DFT results

La2Zn2AsSbO2 (P4mm), +2.4% biaxial strain in the (001) plane, other dimensions held | MACE-MPA-0 (machine-learned potential) | min. optical phonon freq. at Γ (imag. as negative): 48.19 cm-1
Zn2HfO4 (#74) | r2SCAN | min. optical phonon freq. at Γ (imag. as negative): 47.41 cm-1
Sr2RuRhFe2Si4 (C222) | MACE-MPA-0 (machine-learned potential) | min. optical phonon freq. at Γ (imag. as negative): 110.0 cm-1
HfMoGe (#62), +1% biaxial strain in the (010) plane, other dimensions held | SevenNet-0 (machine-learned potential) | min. optical phonon freq. at Γ (imag. as negative): 54.77 cm-1
PdPtNi2GeSi (#99), -2.4% uniaxial strain along [110] | MACE-MPA-0 (machine-learned potential) | min. optical phonon freq. at Γ (imag. as negative): 78.29 cm-1
Rb2CdGeS4 (I-4) | PBEsol | min. optical phonon freq. at Γ (imag. as negative): 45.22 cm-1 | ε∞ (isotropic average): 4.715 | n_avg (long-wavelength limit, mean over directions): 2.171 | optical anisotropy Δn (ne − no): -0.109
ZrTiAg (I4mm) | EAM (force field) | min. optical phonon freq. at Γ (imag. as negative): 110.4 cm-1
InRhPdZn (#216) | PET-OMAD-S (machine-learned potential) | min. optical phonon freq. at Γ (imag. as negative): 139.1 cm-1
Sr2CrNbO6 (#12), +3% uniaxial strain along [010] | PET-OMat-S+D3(BJ) (machine-learned potential) (remark: not the ground state) | min. optical phonon freq. at Γ (imag. as negative): -37.15 cm-1
Ba6Sr2MgCa3 (#44), +1.5% uniaxial strain along [100] | PET-MAD-S 1.6 (machine-learned potential) | min. optical phonon freq. at Γ (imag. as negative): 19.70 cm-1
La4Se3SCl4 (#6), +1.2% biaxial strain in the (001) plane | PBEsol | min. optical phonon freq. at Γ (imag. as negative): 56.22 cm-1
w-boron nitride | optPBE-vdW | min. optical phonon freq. at Γ (imag. as negative): 473.8 cm-1